Calculated properties

Task: estimate the PET-MAD-S 1.6 (machine-learned potential) result for ScGaP$_{2}$ (R-3m).
Answer: bulk elastic modulus 101 GPa

Task: estimate the MACE-MPA-0 (machine-learned potential) result for TiMoSi2 (Pmm2) (remark: doubtful: it relaxed to a cell whose proportions differ from the given one's by over 8%).
Answer: bulk elastic modulus 175 GPa

In the lab, AlN (Fm-3m) shows a bulk modulus of 221 GPa (rock-salt, high-pressure phase, zero-pressure value, energy-dispersive XRD).
Q: What does r2SCAN give for rock-salt AlN?
A: The bulk elastic modulus is 278 GPa.

Experimentally, unstrained SnO2 (rutile, P42/mnm) has a bulk modulus of 203 GPa.
Task: estimate the PBE result for SnO$_{2}$ (P3$_{2}$21) (cell parameters taken from TiO$_{2}$).
Answer: bulk elastic modulus 13 GPa